First-principles data

## Ge9C in R3m, -0.8% uniaxial strain along [0001]
DFT-PBEsol results
density of states N(E) averaged over approximately E<sub>F</sub> ± 0.2 eV: 0.079 states/eV per atom
strain energy: 0.675 meV/atom
uniaxial stress (+ tensile, − compressive): -1.305 GPa